DFT results

We ran r²SCAN on r²SCAN+rVV10 geometries on an F atom (in F2N; bonded to N; one of 2 alike) of reacted NF3 (split into F2N (on Ge) and F (on Ge)) on Ge(100)-(2×1):H with H–Ge–Ge–H dimers (surface coverage 0.78 nm⁻²) (remark: other products may be lower) and found that its Bader charge of F (ground state) is -0.37 e.